Simulation summary

* Mo3S4 (space group R-3, #148), Cr dopant on a Mo site (Cr_Mo), substituted fraction x = 1/12: DFT (r2SCAN) substitution energy 0.52 eV
* BeGePAs (space group I212121, #24), Si dopant on a P site (Si_P), substituted fraction x = 1/16: DFT (r2SCAN) (remark: doubtful) substitution energy 1.76 eV